Al3Os2 (I4/mmm), freestanding 0.99-nm-diameter nanowire oriented along the [110] direction, 25 atoms per repeat, as Al15Os10 | r²SCAN (remark: partly reconstructed from the ideal cut; magnetic here, unlike the bulk, perhaps spuriously) | mean bond-length relaxation (d_relaxed − d_ideal)/d_ideal from the ideal cut: -0.5 % | maximum internuclear distance across the wire: 9.3 angstrom